{"formula": "Mg3Zr4Si2", "sg": "Amm2", "xc": "r2SCAN meta-GGA", "rigidity modulus [GPa]": 45, "E [GPa]": 114}